| crystal | symmetry | method | result |
|---|---|---|---|
| V5Ca3O12 | C2/c | r²SCAN+U | valence-band hole effective mass at an angle of 16° to the reciprocal axis a* 6.6 m_0; effective mass of holes in the b direction 9.8 m_0; hole effective mass at 16 degrees from the crystallographic c direction 14 m_0 |
| Cr5O10P2 | P-1 | r²SCAN+U | effective mass of holes in a direction inclined at 2° to [1−11] 16 m_0; valence-band hole effective mass at an angle of 25° to the reciprocal axis a* 39 m_0 |
| InCuNaBr6 | C2 | r²SCAN+rVV10 | effective mass of holes in the b direction 2.8 m_0; [10−1] hole mass 11 m_0; [101] hole mass 42 m_0 |
| InZn2LiTe4 | I-42m | r²SCAN+rVV10 | hole effective mass in the ab plane 0.59 m_0; c-axis hole effective mass 0.61 m_0 |
| BiRbClF3 | C2/m | DFT (r2SCAN) | effective mass of holes in the b direction 5.0 m_0; hole effective mass along [100] 8.6 m_0 |
| PdK2F5 | P4/mmm | DFT (r2SCAN) | hole effective mass in the ab plane 27 m_0; c-axis hole effective mass 0.16 m_0 |
| Ti3Bi6TeO18 | P1 | DFT (r2SCAN) | effective mass of holes in a direction inclined at 18° to [1−10] 3.6 m_0; effective mass of holes in a direction inclined at 18° to [110] 6.1 m_0; hole eff. mass (3° from ab-plane normal) 30 m_0 |
| Sc2NaF7 | Cmmm | DFT (r2SCAN) | hole effective mass along [100] 1.8 m_0; effective mass of holes in the b direction 26 m_0 |
| C3H10CuO8 | P-1 | r²SCAN+rVV10 | effective hole mass along a direction 5 degrees from the crystallographic b axis 11 m_0; hole band mass in a direction inclined at 9° to [100] 15 m_0 |
| C8H10N4O2 | P21/c | r²SCAN+rVV10 | hole band mass in a direction inclined at 4° to [100] 3.2 m_0; effective mass of holes in the b direction 3.3 m_0; hole eff. mass (4° from ab-plane normal) 32 m_0 |
| RbCeTiS4 | P21/m | r²SCAN+rVV10 | effective mass of holes in the b direction 37 m_0 |
| C16H12N2O | P1 | r²SCAN+rVV10 | hole effective mass at 16 degrees from the crystallographic c direction 23 m_0; effective hole mass along a direction 22 degrees from the crystallographic b axis 29 m_0 |
| HfNiSr2S5 | Cmc2_1 | DFT (r2SCAN) | hole effective mass along [100] 0.31 m_0; c-axis hole effective mass 1.7 m_0; effective mass of holes in the b direction 2.9 m_0 |
| C13H10Cl2N2O | P-1 | r²SCAN+rVV10 | hole band mass in a direction inclined at 10° to [100] 4.2 m_0; effective mass of holes in a direction inclined at 16° to [111] 20 m_0; effective mass of holes in a direction inclined at 10° to [01−1] 34 m_0 |
| NpTl4Te4 | C2/m | r²SCAN+rVV10 | effective mass of holes in the b direction 0.46 m_0; hole band mass in a direction inclined at 6° to [100] 0.60 m_0; hole eff. mass (6° from ab-plane normal) 3.4 m_0 |
| CdTmCsBr6 | P312 | r²SCAN+rVV10 | hole effective mass in the ab plane 4.2 m_0; c-axis hole effective mass 32 m_0 |